Calculated properties

1. Sn3IrY [I4mm]: DFT (r2SCAN) mean atoms-in-molecules (AIM) charge on Y 1.71 e, mean atoms-in-molecules (AIM) charge on Ir -1.53 e, mean atoms-in-molecules (AIM) charge on Sn -0.06 e
2. KLiNp2Te4 [Cmcm]: r2SCAN+rVV10 mean atoms-in-molecules (AIM) charge on K 0.82 e, mean atoms-in-molecules (AIM) charge on Li 0.87 e, mean atoms-in-molecules (AIM) charge on Np 1.67 e, mean atoms-in-molecules (AIM) charge on Te -1.25 e
3. SrSc3B4O12 [R32]: DFT (r2SCAN) mean atoms-in-molecules (AIM) charge on Sr 1.68 e, mean atoms-in-molecules (AIM) charge on Sc 2.18 e, mean atoms-in-molecules (AIM) charge on B 2.43 e, mean atoms-in-molecules (AIM) charge on O -1.49 e
4. Ba6Sb2I3Cl [C2/m]: r2SCAN+rVV10 mean atoms-in-molecules (AIM) charge on Ba 1.27 e, mean atoms-in-molecules (AIM) charge on Sb -1.91 e, mean atoms-in-molecules (AIM) charge on I -0.94 e, mean atoms-in-molecules (AIM) charge on Cl -0.98 e
5. V3Fe3NaO12 [P1]: r2SCAN+U mean atoms-in-molecules (AIM) charge on Na 0.90 e, mean atoms-in-molecules (AIM) charge on Fe 1.84 e, mean atoms-in-molecules (AIM) charge on V 2.30 e, mean atoms-in-molecules (AIM) charge on O -1.11 e
6. Mo3VZr2 [R-3m]: DFT (r2SCAN) mean atoms-in-molecules (AIM) charge on Zr 1.35 e, mean atoms-in-molecules (AIM) charge on V 0.26 e, mean atoms-in-molecules (AIM) charge on Mo -0.99 e
7. Zn6Sb [P4/mmm]: DFT (r2SCAN) mean atoms-in-molecules (AIM) charge on Zn 0.06 e, mean atoms-in-molecules (AIM) charge on Sb -0.38 e
8. TaCu2SmSr2O8 [P4/mmm]: r2SCAN+U mean atoms-in-molecules (AIM) charge on Sr 1.65 e, mean atoms-in-molecules (AIM) charge on Sm 2.18 e, mean atoms-in-molecules (AIM) charge on Cu 1.11 e, mean atoms-in-molecules (AIM) charge on Ta 3.02 e, mean atoms-in-molecules (AIM) charge on O -1.34 e
9. Ce2RbBr8 [P-1]: r2SCAN+U mean atoms-in-molecules (AIM) charge on Rb 0.90 e, mean atoms-in-molecules (AIM) charge on Ce 2.07 e, mean atoms-in-molecules (AIM) charge on Br -0.63 e
10. Zn4Rh4Ba3 [I-43m]: DFT (r2SCAN) mean atoms-in-molecules (AIM) charge on Ba 1.18 e, mean atoms-in-molecules (AIM) charge on Rh -0.79 e, mean atoms-in-molecules (AIM) charge on Zn -0.09 e
11. InPdRuSc [F-43m]: DFT (r2SCAN) mean atoms-in-molecules (AIM) charge on Sc 1.58 e, mean atoms-in-molecules (AIM) charge on Ru -0.99 e, mean atoms-in-molecules (AIM) charge on Pd -0.94 e, mean atoms-in-molecules (AIM) charge on In 0.36 e
12. Y3LaN4 [P2/c]: DFT (r2SCAN) mean atoms-in-molecules (AIM) charge on La 1.78 e, mean atoms-in-molecules (AIM) charge on Y 1.98 e, mean atoms-in-molecules (AIM) charge on N -1.93 e
13. Hg4Te3S [P-4m2]: r2SCAN+rVV10 mean atoms-in-molecules (AIM) charge on Hg 0.27 e, mean atoms-in-molecules (AIM) charge on Te -0.16 e, mean atoms-in-molecules (AIM) charge on S -0.61 e
14. K3SrP2O8 [C2/m]: DFT (r2SCAN) mean atoms-in-molecules (AIM) charge on K 0.87 e, mean atoms-in-molecules (AIM) charge on Sr 1.67 e, mean atoms-in-molecules (AIM) charge on P 3.86 e, mean atoms-in-molecules (AIM) charge on O -1.50 e
15. LaYIn [P63/mmc]: DFT (r2SCAN) mean atoms-in-molecules (AIM) charge on La 0.80 e, mean atoms-in-molecules (AIM) charge on Y 1.29 e, mean atoms-in-molecules (AIM) charge on In -2.09 e
16. Al2PdIr2CrTi2 [P-4m2]: DFT (r2SCAN) mean atoms-in-molecules (AIM) charge on Ti 1.45 e, mean atoms-in-molecules (AIM) charge on Cr 0.06 e, mean atoms-in-molecules (AIM) charge on Ir -2.78 e, mean atoms-in-molecules (AIM) charge on Pd -1.10 e, mean atoms-in-molecules (AIM) charge on Al 1.85 e